DFT results

Crystal & Theory & Current weighted mean free path at 300 K [nm] & Currents spin polarisation towards the majority [%] \\
\hline
C14 Co2Mg & DFT-PBEsol & 14 & 75 \\